Computed values

H3 O1 V1 [Aem2, orthorhombic]
functional: HSE06+D3(BJ)
maximum site-projected spin moment: 1.896 μB

Cu2 Si2 Zn1 [C2/m, monoclinic], -1% (001) biaxial strain
functional: MACE-MPA-0 (machine-learned potential)
total energy per atom referenced to zero strain: 1.207 meV atom⁻¹
direction-averaged in-plane stress σ<sub>ip</sub> (positive for tension): -1.299 GPa